Within r2SCAN, the (001) surface of protactinium manganese cobalt silicide (PaMnCoSi2) (space group P4/nmm) is found to have a specific surface energy of 2.33 J/m^2.
The (101) surface of niobium vanadium selenide (NbVSe6) (space group Pm) was studied in r2SCAN+rVV10, where its specific surface energy equals 0.20 J/m^2.
Within r2SCAN+U, the (11-20) surface of zinc manganese oxide (ZnMn4O5) (space group P6_3mc) is found to have a specific surface energy of 1.10 J/m^2.
The (111) surface of rhodium ruthenium oxide (Rh2RuO6) (space group P4_2/mnm) was studied in r2SCAN, where its specific surface energy equals 1.76 J/m^2.
The (01-15) surface of Zn3GaN3 (space group R3m) was studied in r2SCAN, where its specific surface energy equals 1.35 J/m^2.
The (111) surface of L12 Mn3Ir was studied in r2SCAN, where its specific surface energy equals 1.93 J/m^2.
Within r2SCAN, the (001) surface of scheelite-type scandium phosphate is found to have a specific surface energy of 0.70 J/m^2.
Within r2SCAN, the (130) surface of sodium iron nitride (NaFe4N4) (space group I4/m) is found to have a specific surface energy of 1.19 J/m^2.